DFT results

At the PBEsol level, Be on Ge's site in diamond-cubic Ge [Fd-3m] (charge -2) (remark: from a small supercell, whose images affect the defect strongly; the host's gap nearly or wholly closes in this functional) shows a stretching force constant between beryllium and each of its 4 nearest germanium atoms of 5.4 eV/Å².